compound & symmetry & case & functional & remark & result \\
\hline
AuSb & R-3m & (11-20) surface, 6.1 Å film & rev-vdW-DF2 & - & density of states within about 0.2 eV of the Fermi level 0.607 states/eV per atom \\
thallium monotelluride & C2/c & Cd replacing Tl, site fraction 1/16 & DFT-r2SCAN & - & substitution energy -0.14 eV \\
Hf1 S4 Se4 Sn3 & P3m1 & neutral Sn vacancy (site 1 of 3), 36-atom supercell, referenced to the pure elements & r2SCAN+D3(BJ) & - & formation energy 2.21 eV \\
Br6 Cr1 Li1 Rb2(10$\bar{1}$0) surface & P$\bar{3}$m1 & film thickness 12.6 Å & HISS & - & calculated band gap 3.62 eV \\
Ir1 Si1 Sr1(001) surface & P2$_1$3 & film thickness 6.4 Å & DFT-PBEsol & - & density of states within about 0.2 eV of the Fermi level 0.474 states/eV per atom \\
As4 Ga6 P1 Sb1 & Pmm2 & Si replacing As (site 3 of 4), site fraction 1/8 & DFT-PBEsol & - & substitution energy 1.29 eV \\
Hg1 Se1 Te7 Zn7 & Pm & Bi replacing Te (site 3 of 7), site fraction 1/14 & M08-HX & doubtful & calculated widest gap near the Fermi level 1.526 eV; net spin moment of the cell 0.000 μB; largest spin moment on one atom 0.000 μB \\
Ca1 Fe1 N1 P1 & P4/nmm & Cd replacing Ca, site fraction 1/8 & DFT-r2SCAN & - & lattice constant a 3.642 Å; lattice constant c 8.012 Å; mean distance from the doped site to its 5 nearest neighbours 2.504 Å; change in volume per atom -0.233 % \\
As1 S6 Sb1 Sc2 & Pm & - & r2SCAN+D3(BJ) & - & mean electron effective mass 0.73 electron masses \\
As3 Ga7 In1 Sb5 & Pm & neutral Ga vacancy (site 4 of 7), calculated in a cell of 32 atoms & DFT-r2SCAN & - & mean outward shift of the defect site's first shell of neighbours -0.491 Å; largest shift of a host atom 2.120 Å \\
Cs1 F8 Rb3 & Immm & - & DFT-r2SCAN & - & mean distance from Rb to its 2 nearest neighbours 2.674 Å \\
Ag1 K1 P1 Rb1 & P2$_1$/m & neutral P vacancy, 32-atom supercell, referenced to the pure elements & DFT (LDA) & doubtful: it includes the strain energy of another functional's geometry & formation energy 2.88 eV \\